Task: estimate the the study of doping limits (r2SCAN+rVV10, against HSE06's band edges) result for AgAl3As2Te2 (P-4m2, No. 115).
Answer: n-type doping limit below the conduction-band bottom 1.03 eV and p-type doping limit above the valence-band top -0.26 eV